{"compound": "Ni3Ga2Sn2", "space_group": "#12", "method": "GGA-PBE", "formation energy [eV atom⁻¹]": -0.27}